| compound | system | theory | remark | mean length of the stretching bonds [Å] | Cartesian force constant between the bond's two atoms (along the bond) [eV/Å²] | hydrogen-bond length from H to F or N [Å] |
|---|---|---|---|---|---|---|
| β-Si3N4(0001) with 6.0 NH2 and 6.0 NH per nm² | band of the antisymmetric N-H stretch of hydrogen-bonded NH2 bonded to Si (the lower in wavenumber of 2 such; 3 modes per cell) at the reacting site after the step N-MoF5* + NH3 → N-MoF4(NH2)* + HF (earlier: MoF6 binds at N-H and loses F as HF; one surface proton had also moved), 1.5 nm² cell | r²SCAN+rVV10 | the product may have lower forms | 1.013 | 41.2 | 2.18 |